r²SCAN+U run on MnCaKO4 (Cm) finished: calculated density = 3.10 g/cm^3, signed distance to the hull of all other phases (positive above) = 79 meV per atom
r2SCAN meta-GGA run on MgO (F-43m), nonmagnetic calculation finished: calculated density = 2.83 g/cm^3, cohesive energy = 5.11 eV/atom; vs measured: MgO (cubic, Fm-3m): cohesive energy 5.1879 eV per atom (0 K); MgO (magnesia, Fm-3m): density 3.58 g/cm³
r²SCAN+rVV10 run on CsMgBr3 (P63/mmc) finished: calculated density = 4.14 g/cm^3, signed distance to the hull of all other phases (positive above) = -39 meV per atom, cohesive energy = 3.32 eV/atom
r2SCAN meta-GGA run on Sr3AlO4F (I4/mcm) finished: calculated density = 4.86 g/cm^3, signed distance to the hull of all other phases (positive above) = -22 meV per atom, cohesive energy = 5.71 eV/atom
r²SCAN+U run on FeLiRb2F6 (Fm-3m) finished: calculated density = 4.19 g/cm^3, signed distance to the hull of all other phases (positive above) = -8 meV per atom
r²SCAN+U+rVV10 run on NiLiO2 (C2/m) finished: calculated density = 5.00 g/cm^3, signed distance to the hull of all other phases (positive above) = 61 meV per atom, total density of states (TDOS) at EF = 0.22 per eV per atom; vs measured: NiLiO2 (rhombohedral CsCl2I type, R-3m): density 4.81 g/cm³
r2SCAN meta-GGA run on AgMnLi3As2 (I212121) finished: calculated density = 4.78 g/cm^3, signed distance to the hull of all other phases (positive above) = 67 meV per atom, cohesive energy = 2.92 eV/atom
r2SCAN meta-GGA run on LuPt (Fm-3m) finished: calculated density = 13.87 g/cm^3, signed distance to the hull of all other phases (positive above) = 209 meV per atom, cohesive energy = 6.18 eV/atom, total density of states (TDOS) at EF = 0.69 per eV per atom